DFT results

crystal; functional; remark; result
Cd on InAs(001); r²SCAN with HSE06 band edges; "this method failed a lab check: a barrier's change between two contacts on one III–V crystal; this method failed a lab check: a barrier's change between two nitrides or other such compounds on Si or Ge"; "electron barrier height -0.233 eV; hole barrier height 0.483 eV"
Pm-3m HfRu(110) on top of P63/mmc WSe2(0001); r²SCAN+rVV10; this method failed a lab check: work of separation; work of interfacial separation 1.16 J m-2
I4/mcm W2B(001) on top of F-43m AlP(100); r²SCAN+rVV10; this method failed a lab check: work of separation; work of interfacial separation 3.78 J m-2
Pm-3m AuZn(110) on Cmcm LaRh(010); r²SCAN+rVV10; -; "work of interfacial separation 1.99 J m-2; shortest distance across the interface 2.62 angstrom; contact potential 2.09 eV"
Fm-3m ThN(100) on P4mm PbTiO3(100); r²SCAN+rVV10; -; "shortest distance across the interface 2.41 angstrom; potential step due to the interface dipole -1.14 eV"
TiN(001) on top of AlF3(11−20); r²SCAN+rVV10; this method failed a lab check: a work of adhesion's change between two substrates; "work of separation (WoS) 0.520 J m-2; metal–substrate work of adhesion Wa (not exceeding 2σ_metal) 0.523 J m-2; Young–Dupré contact angle 135 degrees"
P63/mmc WS2(0001) covered by I4/mmm Pt2Si(112); r²SCAN+rVV10 with HSE06 band edges; this method failed a lab check: a barrier's change between two metals on one substrate; "electron barrier height 0.734 eV; hole barrier height 0.770 eV"
P42/mnm MgTa2O6(101) on top of R-3c Al2O3(01-12); r²SCAN+rVV10; -; "work of interfacial separation 1.65 J m-2; shortest distance across the interface 1.76 angstrom; potential step due to the interface dipole 1.33 eV"
Rh(001) on Ti-ended CaTiO3(010) (orthorhombic perovskite structure); r²SCAN+rVV10; this method failed a lab check: a work of adhesion's change between two substrates; "work of separation (WoS) 1.81 J m-2; metal–substrate work of adhesion Wa (not exceeding 2σ_metal) 1.81 J m-2; Young–Dupré contact angle 114 degrees"
R-3c LaCuO3(01-12) on Fm-3m Cu(100); r²SCAN+rVV10; -; "work of interfacial separation 3.02 J m-2; shortest distance across the interface 1.89 angstrom; contact potential 1.64 eV"
P63/mmc NbSe2(0001) on top of I4/mmm Ba4Sb2O(101); r²SCAN+rVV10; -; "shortest distance across the interface 3.09 angstrom; potential step due to the interface dipole 2.96 eV"
F-43m InSb(100) on Pa-3 MgSe2(100); r²SCAN+rVV10; -; "work of interfacial separation 0.650 J m-2; shortest distance across the interface 2.80 angstrom; potential step due to the interface dipole -0.353 eV"
2D heterostructure PbI2/WSTe; r²SCAN+rVV10 with HSE06 band edges; this method failed a lab check: barrier for holes; hole barrier from WSTe into PbI2 2.17 eV
I-42m Cu2ZnSiTe4(001) covered by Pnma PtGe(001); r²SCAN+rVV10 with HSE06 band edges; this method failed a lab check: a barrier's change between two metals on one substrate; "electron barrier height 0.266 eV; hole barrier height 0.612 eV"
P4/mmm TiAlN2(001) [rock salt (100)] on P-6m2 InSe(0001); r²SCAN+rVV10 with HSE06 band edges; this method failed a lab check: a barrier's change between two metals on one substrate; "electron barrier height 0.161 eV; hole barrier height 0.940 eV"
P42/mnm MgF2(100) covered by P-6m2 WN(0001); r²SCAN+rVV10 with HSE06 band edges; this method failed a lab check: a barrier's change between two metals on one substrate; "electron barrier height 3.16 eV; hole barrier height 6.47 eV"